- Ti2HfGeO8 [P2/m, no. 10]: N12 energy of formation -2.76 eV/atom
- SnCoAg2 [P63/mmc, no. 194]: HSE (remark: doubtful) volume 18.5 Å³/atom
- BiRbSeTe [R3m, no. 160]: HSEsol volume 34.2 Å³/atom
- In4P2AsSb [P-42m, no. 111]: PET-OMAD-S (machine-learned potential) shear modulus (Hill average) 25.57 GPa, Young's modulus (Hill average) 66.29 GPa, elastic constant C11 76.52 GPa, elastic constant C12 44.22 GPa, elastic constant C13 42.39 GPa, elastic constant C33 77.00 GPa
- CuAl2W [P4/mmm, no. 123]: WC density of states within about 0.2 eV of the Fermi level 0.483 states/eV per atom, mean Fermi velocity 5.902 10⁵ m/s
- Al2Cu2S3Te [C2, no. 5]: PET-MAD-S 1.6 (machine-learned potential) volume 20.3 Å³/atom
- Sn3Ge5 [R3m, no. 160]: vdW-DF-C09 energy of formation 0.07 eV/atom
- CuTlO2 [R-3m]: DFT-LDA density of states within about 0.2 eV of the Fermi level 0.623 states/eV per atom, mean Fermi velocity 1.534 10⁵ m/s
- RbBrF [I4/mmm]: GGA-PBEsol bulk modulus 22 GPa
- FeNi3S4 [P-43m]: GGA-PBEsol net moment 0.06 μB/atom
- CuRh [P4mm, no. 99]: BLYP volume 14.0 Å³/atom
- CuNaK2F6 elpasolite: HSE largest spin moment on one atom 1.309 μB